Computed values

PBEsol+SOC predicts that intermetallic Ir4Co [I4/m, tetragonal] has a density of states within about 0.2 eV of the Fermi energy of 1.115 states/eV per atom, a maximum local spin moment of 1.020 μ_B and a maximum absolute m_orb over all atomic sites of 0.049 μ_B. r2SCAN meta-GGA predicts that a (100)-oriented surface of Ta4MoC4 (tantalum molybdenum carbide) [I4/m, tetragonal] (10.4 Å thick film) has a density of states within about 0.2 eV of the Fermi energy of 0.429 states/eV per atom. DFT (PBEsol) gives the (010) surface of SrPd2Al [Pmmn] (10.3 Å film) (remark: doubtful) a density of states within about 0.2 eV of the Fermi energy of 0.383 states/eV per atom. r2SCAN+D3(BJ)-ATM gives a (111)-oriented surface of Sc6Sn2N (scandium tin nitride) [Fm-3m, cubic] (15.4 Å thick film) a density of states within about 0.2 eV of the Fermi energy of 1.159 states/eV per atom. BLYP gives intermetallic BaPtAuBi2 [P21/m, monoclinic] a density of states within about 0.2 eV of the Fermi energy of 0.387 states/eV per atom. MGGAC predicts that the intermetallic Sc3HfCu2(110) surface [P4mm, tetragonal] (4.5 Å thick film) has a density of states within about 0.2 eV of the Fermi energy of 0.723 states/eV per atom, a spin polarisation near the Fermi level of 11.69 % and a maximum local spin moment of 0.115 μ_B. r2SCAN+SOC predicts that the intermetallic Ca3Pd2Au(110) surface [P4/mmm, tetragonal] (7.4 Å thick film) has a density of states within about 0.2 eV of the Fermi energy of 0.324 states/eV per atom. r2SCAN meta-GGA gives a film with its surfaces parallel to the (110) planes of intermetallic YSc2Ni3 (around 9 angstroms thick, outermost scandium swapped out for titanium) a density of states within about 0.2 eV of the Fermi energy of 0.840 states/eV per atom. HSE06 hybrid DFT predicts that the intermetallic AuPb3(100) surface [I-42m, tetragonal] (9.0 Å thick film) has a density of states within about 0.2 eV of the Fermi energy of 0.422 states/eV per atom. HSE06 hybrid DFT predicts that La2PdAl2 [C2/m] has a density of states within about 0.2 eV of the Fermi energy of 0.615 states/eV per atom. vdW-DF2 gives intermetallic Sc3Pt2In [P4/mmm, tetragonal] a density of states within about 0.2 eV of the Fermi energy of 0.752 states/eV per atom. HISS gives intermetallic Au6Ag2In [C2/m, monoclinic] (remark: doubtful) a density of states within about 0.2 eV of the Fermi energy of 0.191 states/eV per atom.